DFT results

crystal	symmetry	theory	remark	result
LuNbO₄(110) grown on BeO(11-20)	-	r2SCAN+rVV10	-	work of separation per unit area 1.12 J m⁻²; shortest interatomic distance across the interface 1.61 angstrom; interface dipole (ID) -1.47 eV
GaCdCuS₃	C222₁	r²SCAN	-	V/N 21 Å³/atom
Fm-3m TaC(100) on P42/nmc HfO2(001)	-	r2SCAN+rVV10 with HSE06 band edges	this method failed a lab check: a barrier's change between two metals on one substrate	Schottky barrier to the conduction band 1.55 eV; Schottky barrier to the valence band 4.76 eV
TaB₂(10-11) grown on NiO(100)	-	r2SCAN+rVV10	this method failed a lab check: work of separation	work of separation per unit area 1.74 J m⁻²